Computed values

1. Cs2InGaBr6 [Fm-3m, No. 225]: r²SCAN formation energy -1.4 eV per atom
2. Li4In [C2/m, No. 12]: r²SCAN net magnetic moment 0.0 μB per atom